| crystal | case | method | remark | photoluminescence linewidth at 0 K for recombination of a conduction-band electron with the defect in charge state 0 [eV] | PL band width W(0 K) for hole capture by the -1 state [eV] |
|---|---|---|---|---|---|
| diamond (C) | Ge_C–v_C complex, N↑ − N↓ equivalent to 2 μB at q = 0 and 1 μB at q = -1 | DD-r2SCAN | such values missed their lab check | 0.19 | 0.19 |